{"compound": "β-gallium(III) oxide", "method": "HSE06 (partly with r2SCAN force constants) + 3- and 4-phonon and isotope scattering", "remark": "not checked against measurements; the longest shear waves are probably too slow", "average phonon scattering rate at 1 THz and 300 K [ns⁻¹]": 19}